Simulation summary

When TiFe<sub>6</sub>Co<sub>3</sub> in P4/mmm is calculated with PBE, the formation energy is -0.1 eV/atom.
We ran a constant relaxation time in r2SCAN on CsSn in C2/c (temperature: 300, doping: 20) and found that its Seebeck coefficient with 10²⁰ electrons per cm³ at 300 K from the bands alone is -158 μV/K and its Seebeck coefficient with 10²⁰ holes per cm³ at 300 K from the bands alone is 239 μV/K.
When β-LiFePO<sub>4</sub> is calculated with r2SCAN+U, the largest altermagnetic splitting is 0.01 eV, the mean altermagnetic splitting is 0.003 eV and the lead of the best altermagnetic order over the best other is 0.5 meV per magnetic atom.
When AgCrP2S6 in P2/c is calculated with r2SCAN+rVV10, the magnetic moment is 0.0 μB/atom.
We ran PBE on johannsenite (CaMnSi<sub>2</sub>O<sub>6</sub>) and found that its formation energy is -2.6 eV/atom. In experiments on it, the formation enthalpy is -2947.2 kJ/mol (clinopyroxene, 298 K).
When LuScN<sub>2</sub> in P4/mmm is calculated with r2SCAN+rVV10, the formation energy is -2.2 eV/atom.
We ran r2SCAN on LiLaAl in Imma and found that its largest atomic moment is 0.07 μB, its magnetisation is 0.04 T, its size of the spin polarisation at Fermi level is 12 % and its lead of parallel spins over the best other order is 8 meV per magnetic atom.
We ran r2SCAN on Cu<sub>2</sub>ZrTe<sub>3</sub> in C2/m and found that its density is 6.54 g/cm³, its energy above competing phases is -45 meV/atom and its cohesive energy is 3.99 eV/atom.
When Cs<sub>2</sub>AgF<sub>6</sub> in Cmc2<sub>1</sub> is calculated with r2SCAN+rVV10, the formation energy is -2.1 eV/atom.
When CrNbN in P4/nmm is calculated with r2SCAN, the density is 7.78 g/cm³, the energy above competing phases is 70 meV/atom, the cohesive energy is 5.73 eV/atom and the states at Fermi level is 0.41 per eV per atom.
We ran r2SCAN+D3 on C<sub>2</sub>N<sub>4</sub>S<sub>2</sub> in C2/m and found that its volume is 16 Å³/atom.
We ran r2SCAN+rVV10 on K<sub>2</sub>NaTlBi<sub>2</sub> in Ibam and found that its shear modulus is 9 GPa and its Young's modulus is 24 GPa.
We ran r2SCAN+rVV10 on Eu(OH)<sub>2</sub>Cl in P2<sub>1</sub>/m and found that its volume is 12 Å³/atom.
We ran r2SCAN+rVV10 on KCoS2 in I-4m2 and found that its largest atomic moment is 2.20 μB, its magnetisation is 0.01 T and its size of the spin polarisation at Fermi level is 0.0 %.
When Sr2TaWO6 in I4/m is calculated with r2SCAN, the density is 8.15 g/cm³, the energy above competing phases is 146 meV/atom and the cohesive energy is 6.53 eV/atom.
We ran PBE on La<sub>3</sub>ZrAs<sub>5</sub> in P6<sub>3</sub>/mcm and found that its formation energy is -1.3 eV/atom.
We ran r2SCAN+U on Rb<sub>2</sub>NiPdF<sub>6</sub> in P4/mmm and found that its volume is 15 Å³/atom.
When La<sub>6</sub>O<sub>5</sub>I<sub>6</sub> in Pmm2 is calculated with r2SCAN+rVV10, the magnetic moment is 0.0 μB/atom.
When LaYNiMnO<sub>6</sub> in P2<sub>1</sub> is calculated with r2SCAN (remark: the magnetic order is undecided), the largest atomic moment is 2.60 μB, the magnetisation is 0.52 T and the lead of parallel spins over the best other order is 0.0 meV per magnetic atom.
We ran r2SCAN on Rh<sub>2</sub>B in Pnnm and found that its shear modulus is 68 GPa and its Young's modulus is 188 GPa.
We ran r2SCAN on GdFe<sub>3</sub>NiB<sub>4</sub> in Pmn2<sub>1</sub> and found that its largest atomic moment is 7.00 μB, its magnetisation is 0.00 T, its size of the spin polarisation at Fermi level is 0.0 % and its lead of parallel spins over the best other order is -26 meV per magnetic atom.
We ran r2SCAN on Nb<sub>3</sub>N<sub>5</sub> in C2/m and found that its density is 5.58 g/cm³, its energy above competing phases is 70 meV/atom and its cohesive energy is 6.41 eV/atom.
We ran r2SCAN on CaNi5Si3 in P4/mmm and found that its formation energy is -0.6 eV/atom.
We ran r2SCAN+rVV10 on Si<sub>3</sub>B<sub>18</sub>As<sub>8</sub>S in P321 and found that its volume is 14 Å³/atom.